DFT results

crystal	symmetry	system	functional	density of states within about 0.4 eV of the Fermi energy [states/eV per atom]
monoclinic ordered W5Ge0.5Si2.5	C2, no. 5	aluminum-on-silicon substitution (next to 2 Ge and 8 W), 1/10 substitution	r²SCAN	0.507